DFT results

Calculations on ordered Ba₀.₂₅Sr₀.₅Ca₀.₂₅S in P2/m with GGA-PBEsol yield a min. optical phonon freq. at Γ (imag. as negative) of 79.22 1/cm, an orientationally averaged electronic relative permittivity εr,∞ of 5.008, a directionally averaged lattice thermal conductivity κL at 300 K of 4.589 W/mK, a Tr(κL)/3 at 300 K with zero isotopic mass variance of 4.618 W/mK and an orientationally averaged refractive index in the long-wavelength limit of 2.238.